DFT results

According to DFT-r2SCAN, cubic AlMoNiW (space group No. 216) (remark: doubtful: a missing or small moment may come from starting with too little spin, or none) has a density of states within about 0.2 eV of the Fermi level of 0.763 states/eV per atom, a mean Fermi velocity of 3.226 10⁵ m/s, a Drude plasma energy (mean over directions) of 4.283 eV and a resistivity times mean free path, ρλ (mean over directions) of 10.20 10⁻¹⁶ Ω m².